DFT results

Crystal	Symmetry	Case	Theory	Result
CoNi2Si6	Immm, no. 71	-	GGA-PBEsol	volume 12.7 Å³ per atom
ordered inverse spinel zinc orthotitanate	-	Zr substituting for Ti, 1 in 4	r²SCAN	lattice constant a 6.060 Å; lattice constant c 8.458 Å; mean distance from the doped site to its 6 nearest neighbours 2.093 Å; change in volume per atom 2.369 %